Simulation summary

| Crystal | Space group | Method | Average nearest-neighbor distance at the 8-coordinate Nd site [Å] |
|---|---|---|---|
| CsNdNi4As4 | C2/m | DFT-PBEsol | 3.226 |